According to B3LYP, a neutral Sb vacancy in Mg3Sb2 in P-3m1 (30-atom cell) (remark: doubtful) has a net spin magnetization integrated over the cell of 1 μB.
According to DFT-PBEsol, a substitutional magnesium impurity at the manganese site in tetragonal RbMnSb in P4/nmm, No. 129 (-1.5% biaxial strain in the (001) plane (indexed on the ordered cell), 1 in 8) has a net spin magnetization integrated over the cell of 5.002 μB and a largest single-site spin moment (m_max) of 3.815 μB.
According to DFT-PBE, a substitutional indium impurity at the hafnium site (site 2 of 2) in monoclinic Hf2GeSiO8 in C2, No. 5 (1 in every 4 substituted) has a net spin magnetization integrated over the cell of 1 μB and a largest single-site spin moment (m_max) of 0.079 μB.
At the DFT (LDA) level, a substitutional gallium impurity at the germanium site (site 1 of 2) in monoclinic GeSi2N4 in Pm, No. 6 (1 in every 4 substituted) (remark: doubtful) shows a net spin magnetization integrated over the cell of 0.000 μB and a largest single-site spin moment (m_max) of 0.000 μB.